Simulation summary

| crystal | symmetry | system | theory | remark | result | experiment |
|---|---|---|---|---|---|---|
| (100)-oriented zirconium titanate surface | Pmma, no. 51 | 3.9 Å thick layer | DFT-r2SCAN | - | ionisation energy 7.4 eV | - |
| (001)-oriented indium arsenide surface | Pa-3, no. 205 | 3.7 Å thick layer | DFT-PBE | - | ionisation energy 5.3 eV | InAs (F-43m): ionisation energy = 5.3 eV (photoemission threshold) |
| ScMg<sub>2</sub> | P6<sub>3</sub>/mmc, no. 194 | neutral Ar interstitial defect (Ar<sub>i</sub>), supercell size: 24 atoms | LAK | - | density of states within about 0.4 eV of the Fermi energy 0.808 states/eV per atom | - |
| (111)-oriented Mg<sub>3</sub>Pd surface | Pm-3m, no. 221 | 4.8 Å thick layer | DFT-PBEsol | - | calculated bandgap energy 0.0 eV | - |
| Pt<sub>7</sub>Ir | Cmmm, no. 65 | substitutional In on the Ir site (InIr), 1 out of 4 | PET-MAD-S 1.6 (machine-learned potential) | - | ΔE<sub>sub</sub> -1.9 eV | - |
| Al<sub>2</sub>GaBN<sub>4</sub> | Fmm2, no. 42 | neutral Ga antisite on the Al site (GaAl) (site 1 of 2), supercell size: 32 atoms | HSE06@PBE | - | calculated maximum bandgap in the neighbourhood of the Fermi energy 4.122 eV; calculated ε(lowest unoccupied) − ε(highest occupied) 4.122 eV | - |
| (110)-oriented Cu<sub>2</sub>NiCo surface | Pmmm, no. 47 | 8.1 Å thick layer | DFT-PBEsol | - | mean distance to the closest neighbouring atom 2.387 angstrom; film thickness measured between the outermost atomic centers 6.165 angstrom; shortest interatomic contact 2.268 angstrom | - |
| (110)-oriented cadmium oxide surface | Fm-3m, no. 225 | 9.9 Å thick layer | r2SCAN+rVV10 | doubtful: it includes the strain energy of another functional's geometry | surface formation energy 1.7 J/m^2 | CdO (Fm-3m): mean surface energy = 0.5 J/m² (rough surface enthalpy from heat of dissolution of powder, heat of solution calorimetry) |